Computed values

compound & symmetry & functional & frequency ω of the strongest infrared-active mode [1/cm] & highest infrared intensity among the vibrational modes [km/mol] & total infrared absorption intensity [km/mol] & maximum polar-mode LO frequency ω$_{LO}$ [1/cm] & measured \\
\hline
ZnO & R3m & DFT (r2SCAN) & 394 & 665 & 1012 & 563 & ZnO (wurtzite, P63mc): zone-centre LO phonon 583 cm⁻¹ (E1 (E perpendicular to c)) \\
monoclinic Ba$_3$Al$_{10}$TiO$_{20}$ & C2/m, #12 & DFT (r2SCAN) & 611 & 3506 & 25861 & 986 & - \\
tetragonal Ba$_3$ZnON$_2$ & P4/mmm, #123 & DFT (r2SCAN) & 650 & 1730 & 6595 & 719 & - \\
hexagonal Li$_3$Sb & P6$_3$/mmc, #194 & DFT (r2SCAN) & 216 & 584 & 1163 & 410 & - \\
triclinic C$_{12}$H$_8$AgF$_6$N$_6$P & P$\bar{1}$, #2 & r2SCAN+rVV10 and r2SCAN & 583 & 1069 & 8055 & 3228 & - \\
rhombohedral PdPtF$_6$ & R$\bar{3}$, #148 & r2SCAN and HSE06 & 552 & 1050 & 1916 & 633 & - \\
monoclinic TlAuCl$_4$ & C2/c, #15 & r2SCAN+rVV10 and r2SCAN & 348 & 105 & 355 & 358 & - \\
orthorhombic NaAg$_3$O$_2$ & Ibam, #72 & DFT (r2SCAN) & 477 & 536 & 1543 & 544 & - \\
monoclinic C$_6$H$_8$CoO$_4$ & C2/c, #15 & r2SCAN+rVV10 and HSE06 & 1541 & 1570 & 4576 & 3107 & - \\
CuPrS₂ & P2₁/c & DFT (r2SCAN) & 188 & 368 & 1612 & 316 & - \\
monoclinic Zn$_2$(O$_2$)(SeO$_4$)$_2$ & P2$_1$/c, #14 & r2SCAN and HSE06 & 855 & 1210 & 5252 & 990 & - \\
yttrium francisite (YCu$_3$O$_2$(SeO$_3$)$_2$Cl) & - & r2SCAN and HSE06 & 684 & 1191 & 6670 & 825 & - \\
skutterudite IrP$_3$ & - & DFT (r2SCAN) & 286 & 820 & 1021 & 496 & - \\
triclinic NH$_4$V$_3$O$_7$ & P$\bar{1}$, #2 & r2SCAN+U+rVV10 and HSE06 & 499 & 3437 & 15202 & 3463 & - \\
orthorhombic Li$_3$FeF$_6$ & - & r2SCAN+U and HSE06 & 470 & 262 & 3280 & 647 & - \\
cubic CuSc$_5$Se$_8$ & F$\bar{4}$3m, #216 & DFT (r2SCAN) & 195 & 3780 & 6231 & 308 & - \\
hexagonal Zn$_2$Co$_3$O$_8$ & P6$_3$mc, #186 & r2SCAN+U and HSE06 & 593 & 2834 & 9245 & 744 & - \\
tetragonal CuAl$_2$O$_4$ & I4$_1$/amd, #141 & r2SCAN and HSE06 & 472 & 2335 & 6526 & 859 & - \\
orthorhombic IrPSe & Pca2$_1$, #29 & DFT (r2SCAN) & 380 & 326 & 1109 & 461 & - \\
monoclinic NiFeSe$_4$ & P2$_1$/c, #14 & r2SCAN and PBEsol+U & 283 & 212 & 646 & 295 & - \\
Mg2Si & Fm-3m & DFT (r2SCAN) & 284 & 2124 & 2124 & 353 & zone-centre LO phonon 350 cm⁻¹ (300 K, free-carrier Drude term subtracted, dispersive Fourier reflection spectroscopy) \\
tetragonal Mg$_2$HgZn$_2$Se$_5$ & I$\bar{4}$m2, #119 & r2SCAN+rVV10 and r2SCAN & 283 & 532 & 2327 & 349 & - \\
szomolnokite (FeSO$_4$·H$_2$O) & C2/c, #15 & r2SCAN+U and HSE06 & 3426 & 2115 & 7388 & 3490 & - \\
layered hexagonal MgMoN$_2$ & - & DFT (r2SCAN) & 579 & 1101 & 2204 & 798 & - \\
tetragonal BaSr$_3$Bi$_2$O & I4mm, #107 & r2SCAN+rVV10 and r2SCAN & 263 & 1512 & 2823 & 301 & - \\
cubic InVF$_3$ & Pm$\bar{3}$m, #221 & r2SCAN+U and HSE06 & 434 & 757 & 1445 & 499 & - \\
orthorhombic SrCaZnP$_2$ & Cmc2$_1$, #36 & DFT (r2SCAN) & 295 & 501 & 2597 & 349 & - \\
monoclinic Ca$_6$Co$_3$ScO$_{12}$ & C2, #5 & r2SCAN+U and HSE06 & 475 & 1590 & 15102 & 678 & - \\
monoclinic Fe$_5$Si$_3$O$_{12}$ & Cc, #9 & r2SCAN+U and HSE06 & 835 & 1609 & 16613 & 1013 & - \\
YAg2O4 & C2/c & r2SCAN and HSE06 & 528 & 879 & 4081 & 621 & - \\
monoclinic AgZn(SO$_4$)$_2$ & C2/m, #12 & PBEsol+U & 1059 & 2911 & 10045 & 1189 & - \\
monoclinic Na$_2$Y$_2$B$_2$TeO$_{10}$ & P2$_1$/c, #14 & DFT (r2SCAN) & 1377 & 2839 & 13022 & 1463 & - \\